According to r²SCAN, La8MgAl2 [Immm, #71] has an avg. Bader charge (La) of 0.48 e, an avg. Bader charge (Mg) of -0.62 e and an avg. Bader charge (Al) of -1.59 e.
According to r²SCAN, Hf4CuSi [P4/mcc, #124] has a mean Bader basin volume V_Bader of Hf of 18.1 Å3, a mean Bader basin volume V_Bader of Cu of 18.4 Å3 and a mean Bader basin volume V_Bader of Si of 20.6 Å3.
According to r²SCAN, KCdB3O6 [C2/c, #15] has an incompressibility of 45 GPa.
At the r²SCAN level, SrPd2Sb [Pna21, #33] shows a strontium electric field gradient (V_zz) of 3.65 ×10²¹ V/m², a η of the EFG at Sr of 0.53, a magnitude of the Sr quadrupole coupling constant of 26.9 MHz, a maximum strontium nuclear quadrupole resonance (NQR) frequency of 4.38 MHz, an antimony electric field gradient (V_zz) of 14.1 ×10²¹ V/m² and a η of the EFG at Sb of 0.42.
At the r²SCAN level, Ni3Sb2S2 [I213, #199] shows a shear modulus of 26.1 GPa, a Young's modulus of 70.8 GPa, a ν of 0.35, a ρ of 6.69 g/cm³, a hydrostatic bulk modulus of 81.3 GPa and a universal anisotropy factor A_U of 0.05.
At the r²SCAN level, Ba3Sr2Pd3 [Cm] shows an avg. Bader charge (Ba) of 1.03 e, an avg. Bader charge (Sr) of 1.07 e and an avg. Bader charge (Pd) of -1.75 e.
At the r2SCAN+rVV10 shifted to the HSE06 gap level, CoAl2Se4 [R-3m, #166] shows a refractive index extrapolated to infinite wavelength of 2.47, an ion-clamped dielectric constant of 6.11, a refractive index at a wavelength of 589 nm of 2.67, a long-wavelength birefringence of 0.044, a birefringence at 589 nm of 0.107 and an optical absorption edge at 1 μm⁻¹ (direct transitions only) of 2.36 eV.
According to r2SCAN+rVV10, Ba2GaSb2 [C2/m, #12] has a cell volume per atom of 35 Å³ per atom.
At the r2SCAN+U level, CsCo(SeO4)2 [P-1, #2] shows a theoretical direct gap E_g^dir of 1.65 eV.
According to r²SCAN, CoPd2Se2 [Ibam] has a Co 3d orbital occupancy per atom of 7.9, a centroid of the occupied Co 3d PDOS (E_F = 0) of -2.17 eV, a Pd 4d orbital occupancy per atom of 9.2, a centroid of the occupied Pd 4d PDOS (E_F = 0) of -2.97 eV, a Se 4p orbital occupancy per atom of 4.3 and a centroid of the occupied Se 4p PDOS (E_F = 0) of -5.00 eV.
According to HSE, MnTcO4F [C2/m, #12] has a maximum absolute local magnetic moment on Mn (atomic-sphere integration) of 4.09 μB.
At the r²SCAN level, ordered Hf0.5Ti0.5RhBi [Pm, #6] shows a mean Bader basin volume V_Bader of Hf of 15.3 Å3, a mean Bader basin volume V_Bader of Ti of 12.0 Å3, a mean Bader basin volume V_Bader of Rh of 22.4 Å3 and a mean Bader basin volume V_Bader of Bi of 26.7 Å3.